A sheet of Sb2STe2 (+0.75% biaxial strain in its plane) was studied in PBEsol, where its calculated min. direct gap equals 0.840 eV.
Within GW (G0W0 from PBE), the gallium aluminum arsenide Ga₂AlAs₃ in I4̄m2 is found to have a calculated min. direct gap of 1.711 eV.
Within PBEsol0, the indium gallium arsenide InGa₅As₆ in P3m1 (-2% uniaxial strain along [0001]) is found to have a calculated min. direct gap of 1.552 eV.
Within r2SCAN, the indium aluminum antimonide InAlSb₂ in R3m is found to have a calculated min. direct gap of 0.844 eV.
Ba3Zr2SnO9 in P4/mmm (at 4 GPa) was studied in MS2, where its calculated min. direct gap equals 3.622 eV.
the sodium chloride NaCl in P6₃/mmc was studied in HSE06@PBE, where its calculated min. direct gap equals 6.104 eV. Experiment gives NaCl (NaCl structure, Fm-3m) a band gap of 8.6 eV.
Within HSE06, the potassium lanthanum zirconium oxide KLaZr₂O₆ in Pmm2 (on the lattice of KLaTi2O6) is found to have a calculated min. direct gap of 5.221 eV.
Within PBE, Mg₃SeTe₂ in P3m1 (-1% biaxial strain in the (0001) plane) is found to have a calculated min. direct gap of 1.887 eV.
MgSnGe₂O₄ in I4mm (at 1 GPa) was studied in r²SCAN0, where its calculated min. direct gap equals 2.943 eV.
the barium tin titanium oxide BaSnTi₂O₆ in Pmm2 was studied in HSEsol, where its calculated min. direct gap equals 3.382 eV.
Within PBEsol+D3(BJ), wurtzite AlN in P63mc (-2.4% biaxial strain in the (0001) plane, other dimensions held) is found to have a calculated min. direct gap of 4.779 eV. Experimentally, unstrained AlN (2H, P63mc) has a band gap of 6.2 eV (300 K).
Within r²SCAN+rVV10, Mo2SSe3 in P-3m1 (-0.75% biaxial strain in the (0001) plane) is found to have a calculated min. direct gap of 1.567 eV.
Ca₄PSbO in I4mm (on the lattice of Ca4AsSbO) was studied in PBEsol, where its calculated min. direct gap equals 1.247 eV.
Within HSE06@PBE, the indium gallium aluminum oxide In₂GaAlO₆ in P6̄m2 is found to have a calculated min. direct gap of 3.456 eV.
the strontium calcium oxide SrCaO₂ in R3̄m (+2.4% uniaxial strain along [0001]) was studied in PBEsol, where its calculated min. direct gap equals 3.530 eV.
BAl₃N₄ in P3m1 was studied in r2SCAN, where its calculated min. direct gap equals 4.689 eV.